First-principles data

Crystal	System	Theory	Remark	Vertical level above valence band of amorphous InGa3Zn2O8 (charge 0 to -1) [eV]	Relaxation energy after the vertical transition (charge 0 to -1) [eV]	Mass-weighted displacement ΔQ between the charge states (0/-1) [amu^½ Å]
In substituting for Hf near the a-HfO<sub>2</sub>/a-InGa<sub>3</sub>Zn<sub>2</sub>O<sub>8</sub> interface	within a-HfO<sub>2</sub>, 5.7 Å beyond interface 2, first shell of 7 O	hybrid DFT (HSE06)	one site in one model; a metastable level; the glass itself may hold the carrier; includes a wider rearrangement of the stack; this method missed its lab check; includes rebonding	2.65	2.25	13.3